FeCaBa$_{2}$O$_{6}$ (No. 225) was studied in BEEF-vdW, where its magnetic moment equals 0.40 μB per atom.
Bi$_{2}$U (No. 129) was studied in rVV10 (remark: not the ground state), where its magnetic moment equals 0.70 μB per atom.
Within rev-vdW-DF2+U, Mn2HoSi2 (I4/mmm) is found to have a magnetic moment of 1.46 μB per atom. Experiment gives Mn2HoSi2 (I4/mmm) a saturation moment per atom of 1.33 μB (ThCr2Si2 type, powder, 4.2 K, at 20 kOe, Faraday method).
Within r²SCAN, LiGdS2 (R-3m) is found to have a magnetic moment of 1.75 μB per atom.
Within HSEsol, the (101) surface of Fe5Si (P4/mmm) (10.6 Å film) is found to have a magnetic moment of 2.32 μB per atom.
Pt4NiGa (Cmmm) was studied in OFR2, where its magnetic moment equals 0.19 μB per atom.
Within rVV10, a freestanding sheet of RuLi$_{2}$Br$_{6}$ (No. 162) (2L) is found to have a magnetic moment of 0.22 μB per atom.
A (100) film of Ti2Pd2Ag (about 15 Å thick (on the ordered crystal's own axes), with Au for the outermost Pd) was studied in HISS, where its magnetic moment equals 0.47 μB per atom.
Within r²SCAN, α-TeVO4 (P21/c) is found to have a magnetic moment of 0.17 μB per atom.
The (110) surface of Fe2CoPtNi2 (P4mm) (3.6 Å film) was studied in r²SCAN, where its magnetic moment equals 1.68 μB per atom.
Within r2SCAN+rVV10, CrKSeTe (11-20) (No. 160) (5.9 Å thick film) is found to have a magnetic moment of 0.75 μB per atom.
Within PBEsol, the (100) surface of ScMnPt2 (I4/mmm) (6.1 Å film) is found to have a magnetic moment of 1.04 μB per atom.
Within HISS, CuPd$_{3}$Fe (100) (No. 63) (5.8 Å thick film) is found to have a magnetic moment of 0.81 μB per atom.
Au$_{8}$V (110) (No. 139) (12.3 Å thick film) was studied in PBEsol (remark: not the ground state), where its magnetic moment equals 0.31 μB per atom.
The (010) surface of LaMoO4 (C2/c) (17.2 Å film) was studied in HSE06, where its magnetic moment equals 0.17 μB per atom.
Within HSE06, Co4Fe3Ni (P-4m2) is found to have a magnetic moment of 2.06 μB per atom.